NaMoO2 (space group R-3m) was studied in r²SCAN+U, where its net magnetisation per magnetic atom with non-collinear spins allowed equals 0.00 μB.